{"formula": "Mg3NiCl8", "sg": "R-3m", "xc": "r2SCAN+U+rVV10", "magnetization M [μ_B/atom]": 0.00}